DFT results

We ran ωB97X-D3(BJ) on the gas-phase ligand exchange Co(EtCp)2 + AlH3 → CoH(EtCp) + AlH2(EtCp) and found that its Co-C distance (reacting bond in the first reactant) is 2.08 Å, its Co-C Mayer bond order (reacting bond in the first reactant) is 2.16, its Hirshfeld charge on the Co in the first reactant is 0.11 e, its Al-H distance (reacting bond in the second reactant) is 1.59 Å, its Al-H Mayer bond order (reacting bond in the second reactant) is 0.95 and its Hirshfeld charge on the Al in the second reactant is 0.49 e.